First-principles data

crystal  case  theory  remark  E_ads of the unreacted molecule (negative = bound) [eV]  reaction energy after desorption of the gaseous product, relative to the separated reactants [eV]  energy of the adsorbed products relative to the separated reactants, before desorption [eV]  desorption energy E_des (gaseous product) [eV]
dimerized Si(100)-(2×1), θ(H) = 1 ML, one H on every dimer atom  reaction Si-H* + AlMe3 → Si-AlMe2* + CH4 (ligand exchange on a hydrogen-ended surface), 1.18 nm² cell  RPBE//r²SCAN+rVV10  not checked against measurements  0.22  -0.44  -0.22  -0.22
α-cristobalite SiO2(101) with 4.9 single silanols per nm²  reaction O-SiMe3* + H → O-SiMe2(CH2)* + H2 (hydrogen abstraction by a radical; following O-H* + SiMe3(NMe2) → O-SiMe3* + HNMe2; the grafted Si is bonded to one O of the surface), 1.63 nm² cell  RPBE//r²SCAN+rVV10  not checked against measurements  0.05  -0.18  -0.18  0.00